DFT results

Co [P63/mmc], cleavage through a sheet of Cu on Co sites in the (0001) plane, 4.78 Cu per nm² or 1 per 4 primitive cells of the plane, neutral cell, cut between atomic planes 1.98 Å apart | RPBE on rescaled PBEsol geometries (remark: not checked against measurements) | W_sep(with Cu) − W_sep(pure) per Cu atom for rigid cleavage -0.37 eV | ideal cleavage strength (rigid separation, estimated at the opening where the PBEsol stress peaks) 27.5 GPa | relative change in peak traction with respect to the pure crystal, estimated at the PBEsol peak opening -5.0 %
Ru [P63/mmc], cleavage through a sheet of Cu on Ru sites in the (0001) plane, 3.95 Cu per nm² or 1 per 4 primitive cells of the plane, neutral cell, cut between atomic planes 2.13 Å apart | RPBE on rescaled r²SCAN geometries (remark: not checked against measurements) | W_sep(with Cu) − W_sep(pure) per Cu atom for rigid cleavage -1.06 eV | maximum traction under rigid separation (estimated at the r2SCAN peak-traction opening) 30.7 GPa | relative change in peak traction compared with the pure crystal, estimated at the r2SCAN peak opening -11.9 %
Pt (platinum) [Fm-3m], cleavage along a (111) plane doped with Cu at Pt sites, copper sheet concentration 3.72/nm², equivalent to 1 in every 4 primitive planar cells, neutral supercell, split at an interlayer distance of 2.27 Å | RPBE on rescaled r²SCAN geometries (remark: not checked against measurements) | W_sep(with Cu) − W_sep(pure) per Cu atom for rigid cleavage 0.35 eV | maximum traction under rigid separation (estimated at the r2SCAN peak-traction opening) 24.5 GPa | relative change in peak traction compared with the pure crystal, estimated at the r2SCAN peak opening 4.2 %